First-principles data

[r2SCAN on r2SCAN+rVV10 geometries] Ru(0001) (clean surface), surface Ru atom (bonded to 9 Ru, and to O and Ru of the adsorbate; 0.1 Å above the adsorbate-free surface's top heavy atom; one of 2 alike) beside reacted RuO4 (split into O2Ru (on Ru) and 2 × O (on Ru)), adsorption density 0.99 nm⁻² (remark: other products may be lower): ground-state QTAIM charge of Ru = 0.18 e, Bader charge on Ru in the core-hole state, including the charge of the hole = -0.13 e
[rev-vdW-DF2] the reaction RuCl2(CO)* → RuCl(CO)* + Cl* on Al-terminated RuAl(100) (remark: this method puts whole depositions too far uphill): ΔE of reaction with adsorbates at infinite separation = -0.17 eV
[r2SCAN+rVV10] a-Al₂O₃ (7.2 OH/nm²), full inhibitor layer of FC6H4NH2 (bound by FC6H4NH2 + OH* → C6H5NF* + H2O), supercell area 1.11 nm², surface density 3.6 molecules per nm² (remark: one patch of a glass that a learned potential made; some protons have moved; the full layer is unfavourable at 200 °C and 100 Pa; the slab has a lower form): mean N–Al bond distance between adsorbate and surface = 1.95 Å, mean Bader charge of the largest adsorbed fragment of a molecule = -0.63 e, change in cell dipole moment relative to the uninhibited surface, positive with the positive end outward = -0.40 e Å
[r²SCAN] zinc blende AlN with B on 25% of the cation sites, stress-free, one quasi-random Al36B12N48 cell (remark: not checked against measurements): E − Ewz = 120.5 meV per formula unit
[r2SCAN+rVV10] polar orthorhombic (Pca21) HfO2 with Gd on 12.5% of the cation sites and compensating vacancies on 3.12% of the O sites, stress-free, one quasi-random Hf28Gd4O62 cell, single domain, axis 1 the long one and 3 along the polarization as counted from fluorite: frozen-ion piezoelectric stress coefficient e33 = 0.50 C/m², e33^int = -1.32 C/m², clamped-ion elastic stiffness C33 = 430 GPa
[r2SCAN with semicore states] amorphous InGaZnO4 (cooled at 3 K/ps), O atom (bonded to 2 In and 1 Zn at 1.87 to 2.04 Å), defect-free, quenched sample 5 (remark: such values missed their lab check; a learned potential made the glass): ¹⁷O quadrupole coupling C_Q (eQV_zz/h) = 4.57 MHz
[HSE] N on O's site in amorphous In-Ga-Zn oxide (In:Ga:Zn = 2:1:2), at an O site originally bonded to Zn at 2.01 Å, In at 2.08 Å, In at 2.19 Å, In at 2.24 Å (remark: a learned potential made the glass; not checked against measurements, and a related check on crystals missed; a single hole may be bound too weakly; one site in one model): effective correlation energy U_eff = -0.79 eV
[r2SCAN+rVV10] a free-standing (010) film of 6 cation layers cut from antipolar orthorhombic (Pbca) HfO2, indexed on a 10.0 × 5.2 × 5.0 Å cell, with 2 H2O taken up on each face per 50 Å² cell (remark: not checked against measurements; sensitive to the arrangement of H; the k-mesh can miss a band edge): bulk-referenced electron affinity (average of the two surfaces) = 2.29 eV